Q: What does r2SCAN meta-GGA give for Sr2Ag2Zn3 in C2/m, no. 12?
A: The reflectivity for light of wavelength 450 nm is 64 %, the reflectivity for light of wavelength 550 nm is 67 %, the reflectivity for light of wavelength 633 nm is 71 % and the reflectivity for light of wavelength 650 nm is 72 %.

Task: estimate the r2SCAN meta-GGA result for Fr2LiMnH6 in P-3m1, no. 164.
Answer: asymptotic Curie temperature -1.6 K

Task: estimate the r2SCAN meta-GGA result for Zn7(SO4)2(OH)10 in P-1.
Answer: main component Vzz of the EFG tensor at S -2.76 ×10²¹ V/m², asymmetry parameter of the electric field gradient at S 0.63, S quadrupolar coupling constant CQ (absolute value) 4.63 MHz and highest ν_NQR(S) 2.46 MHz

Task: estimate the r2SCAN meta-GGA result for CrNiIr2 in Pmmm, no. 47.
Answer: Cr-site μ_spin magnitude (incl. SOC) 2.13 μB, Ir-site μ_spin magnitude (incl. SOC) 0.16 μB and net spin magnetic moment including spin–orbit interaction 0.80 μB per formula unit